Compound  Space group  Case  Theory  Remark  Result
Y2NBr3  No. 72  at 3 GPa  r2SCAN  -  calculated lowest direct bandgap 3.582 eV
Cd4HgTe5  No. 44  -  PBE  doubtful: the gap is so narrow that the bands may be inverted  orientationally averaged effective hole mass (harmonic average) 0.076 m_e
Cu3Ni  I4/mmm  +2% uniaxial strain along [100], other dimensions held  PBEsol  -  average Fermi velocity 5.517 10⁵ m/s; energy relative to the unstrained structure 2.843 meV atom⁻¹; uniaxial tensile stress (negative in compression) 4.438 GPa
Fe5NiTe6  P-3m1  -  PBE  -  crystal density 8.192 g/cc; mean nearest-neighbor separation 2.609 Å; unit-cell parameter a 4.098 Å; c 15.38 Å; ⟨d⟩ from the Fe site to its 8 NNs 2.653 Å
RuNiGe  No. 194  -  PBEsol  -  E_form -0.1 eV atom⁻¹
ZrWTe8  No. 89  -  WC  without LO-TO splitting  highest phonon wavenumber at q = 0 (without LO–TO splitting) 202 cm^-1
Gd2PtB10  No. 55  -  PBE+U  -  unit-cell parameter a 5.711 Å; lattice parameter b 11.41 Å; c 4.189 Å
NbTe2  -  nanosheet, on the lattice of VTe2  PBEsol  -  workfunction 4.6 eV